DFT results

1. Hf2Pd3Au4 (C2/m), +2.4% uniaxial strain along [010]: r²SCAN volume 17.0 Å³ per atom
2. MgSn2ZnTe4 (P2/m, #10): GGA-PBEsol volume 27.6 Å³ per atom
3. TiNiSi-type TiPtGe, -1.5% (001) biaxial strain: GGA-PBEsol volume 15.0 Å³ per atom
4. Hf3Si2 (P4/mbm, #127): N12 volume 17.5 Å³ per atom